DFT results

We ran r²SCAN on a (010)-oriented surface of Nb3Sc2Ge4 (space group Pnma) (Ge termination above Sc) and found that its work function is 4.81 eV.
When Ga2Sr2O5 (space group Pbca) is calculated with r²SCAN, the volume is 14.3 Å³/atom.
When a (121)-oriented surface of PtCo4 (space group I4/m) (PtCo4 termination above PtCo4) is calculated with r²SCAN, the surface energy is 2.00 J/m2.
We ran r2SCAN+rVV10 on a (001)-oriented surface of Bi4Ag4Ba3 (space group Immm) (a half layer of BaBi2 termination above Ba) and found that its surface energy is 0.85 J/m2.
We ran r2SCAN with HSE06 band edges on niobium on the silicon site (Nb_{Si}) in defect zincblende Si3P4 (at the defect's most favorable μ limit) and found that its formation energy with Fermi level in mid gap is 2.49 eV.
We ran r²SCAN on a (0001)-oriented surface of Ga5Ba6N (space group R-3c) (a half layer of N termination above Ga) and found that its tensile surface stress averaged over directions is -0.1 N/m.
When a (10-10)-oriented surface of Ir3SmB2 (space group P6/mmm) (B termination above 2 Ir) is calculated with r²SCAN, the work function is 5.32 eV.
When chlorine on the oxygen site (Cl_{O}) in Ta2ZnO6 (space group Pbcn) (8d: 0.22, 0.46, 0.57) is calculated with r2SCAN with HSE06 band edges (remark: further charges may be stable), the unpaired electrons (charge +1) is 0.00 and the unpaired electrons (charge 0) is 1.